DFT results

elpasolite Rb2NaInF6; DFT (r2SCAN); electron effective mass m_n* (density of states): 0.58 m_e; effective density of states in the conduction band at room temperature: 1.1e+19 per cm³; ΔE to next CB: 3.68 eV; effective mass of a hole (m*_h): 10 m_e; valence band DOS mass: 37 m_e; valence-band effective DOS at room temperature: 5.7e+21 per cm³
L10 FePd; DFT (r2SCAN); mean interband ε″ (800–2500 nm): 19